Simulation summary

| compound | symmetry | system | functional | remark | result |
|---|---|---|---|---|---|
| Ia-3 In2O3 with 9.5×10²⁰ Si atoms/cm³ occupying 3.12% of the In positions | - | dopants: neutral and periodic, site neighbors: 6 O, lattice: undoped r2SCAN, site symmetry: -3, SOC: off | TASK on r2SCAN geometries | the same calculation in HSE06 missed its lab check; another form is close in energy, and other methods may prefer it | calculated doping-induced change in the separation of the host-like conduction and valence band edges -0.127 eV |
| 5-layer stack of GaS in AbbA BccB CaaC AbbA BccB stacking | - | sites labeled bottom to top, uppercase for anions and lowercase for cations | rev-vdW-DF2 | not checked against measurements | difference in mean electrostatic potential at the atomic sites (layer 2 minus layer 1, counted from the bottom) -9.7 mV; difference in mean electrostatic potential at the atomic sites (layer 3 minus layer 2, counted from the bottom) -16.0 mV; difference in mean electrostatic potential at the atomic sites (layer 4 minus layer 3, counted from the bottom) -16.0 mV; difference in mean electrostatic potential at the atomic sites (layer 5 minus layer 4, counted from the bottom) -22.6 mV |
| beta-Ga2O3 | C2/m | cobalt dopant on a gallium site, charge -1, spin 3/2, on the Ga site with 6 O at a mean 2.00 Å, about Cs symmetry, nucleus: Ga with 4 O at 1.84 Å, 3.44 Å from the atom with the most spin, mean of 2 alike | HSE06 | the isotropic part lacks core polarization | principal value of A(⁶⁹Ga) closest to zero 1.82 MHz; ⁶⁹Ga principal hyperfine coupling constant (second largest in magnitude) 2.49 MHz; principal value of A(⁶⁹Ga) with the greatest magnitude 3.24 MHz |
| gas-phase reaction WCl2(NH2)4 → WCl2(NH2)3 + NH2 | - | - | PBE0-D3(BJ) | - | length of the W-N bond to the dissociating ligand before dissociation 1.976 Å; total WMBO to the leaving ligand 0.98; inverse compliance constant of the breaking bond 311 N/m; sum of Bader atomic charges over the leaving ligand in the reactant -0.42 e; De to unrelaxed fragments 365 kJ/mol |
| a-HfO2 (6.7 OH/nm²) | - | C atom (bonded to H, O and C, and to O of the surface) of intact adsorbed MeCHO, surface coverage 0.84 nm⁻² | PBEsol ΔSCF on r2SCAN+rVV10 geometries | not checked against measurements; one small patch, and a learned potential made the glass; a bond of the surface opens | core-level C 1s binding-energy shift (relative to C bonded to H, O and C in gaseous MeCHO) -1.70 eV |
| fragmentation of surface-bound SiClOH into surface-bound OH and SiCl on the silicon-terminated (10-11) face of MoSi2 in its hexagonal form | - | - | rev-vdW-DF2 | - | breaking O-Si bond distance at the TS 2.26 Å; imaginary frequency of the transition state (magnitude, rigid slab) 150 cm^-1; Q_ads^TS (Bader, net) -0.69 e; ZPE correction to Ea,fwd -0.02 eV |
| a-SiO2 (4.1 OH/nm²) | - | RuO4 adsorbed on a full inhibitor layer of octylphosphonic acid (bound by OctPO3H2 + OH* → PC8H18O3* + H2O; 4.1 per nm²), lateral cell area 1.45 nm², under 10 Pa of gas | transition-state theory on optB88-vdW//r2SCAN+rVV10 | not checked against measurements; one patch of a glass that a learned potential made; the slab has a lower form; with estimated vibrations | base-10 logarithm of the equilibrium fractional coverage of the intact adsorbate at 250 °C, without reactions -5.8 |
| single Cr atom on freestanding graphene with a divacancy whose 4 edge carbons each bind a single H | - | - | HSE06+rVV10 on r2SCAN+rVV10 geometries | the same calculation in r2SCAN+rVV10 missed its lab check; a lower state that displaces an atom of the sheet isn't counted | E_bind at the most favourable binding site, free-atom reference, positive when bound 0.29 eV; ΔE at the most stable site, relative to an adatom on the defect-free sheet -0.04 eV |
| beta-SiC | - | iron dopant on a carbon site, charge state +2, 2 unpaired electrons, off-site Fe resembling a vacancy-interstitial pair | PBEsol | from a small supercell, whose images affect the defect strongly; rough, as it relaxed to another structure than r2SCAN's; that move may be an artifact of one k-point; rough, as its distortion may be an artifact of one k-point; sensitive to a small gap between the defect's levels | on-site force constant of Fe along the softest direction 15.0 eV/Å²; middle eigenvalue of the on-site force-constant matrix of Fe 21.8 eV/Å²; maximum principal value of the onsite force-constant tensor Φii of the iron atom 22.5 eV/Å² |
| (10-10) facet of LaCl3 | - | reaction La(hfac)* + Cl* + Hhfac(g) → La(hfac)2* + HCl(g) at a top La atom (originally bonded to 8 Cl), 1.96 nm² surface cell | HSE06-D3(BJ)//r2SCAN+rVV10 | not checked against measurements | ligand-uptake reaction energy 0.02 eV |
| bare W(110) slab | - | reaction HfCp(NMe2)3 → Hf(C5H5)(NMe2)2* + NMe2* (HfCp(NMe2)3 = (cyclopentadienyl)tris(dimethylamido)hafnium) at a full inhibitor layer of trimethoxy(phenyl)silane (bound by SiPh(OMe)3 → SiC9H13O3* + ½ H2; 1.3 per nm²), lateral cell area 1.48 nm², under 10 Pa of gas | transition-state theory on r2SCAN+rVV10 | not checked against measurements; from a constrained structure, not a true saddle; the final products' energy is unknown; with estimated vibrations | common logarithm of the net per-site reaction rate in s⁻¹ at 150 °C, competition from other reactions ignored -35.4; common logarithm of the net per-site reaction rate in s⁻¹ at 250 °C, competition from other reactions ignored -30.0; common logarithm of the net per-site reaction rate in s⁻¹ at 350 °C, competition from other reactions ignored -26.3 |
| zinc-blende GaP | - | nitrogen dopant on a phosphorus site, neutral charge state | PBEsol (partly with r2SCAN force constants) + T-matrix and Boltzmann transport | the same calculation in r2SCAN missed its lab check | n_defect for a 10% reduction in κL at 300 K 2.4e+19 per cm³; n_defect for a 50% reduction in κL at 300 K 3.9e+20 per cm³ |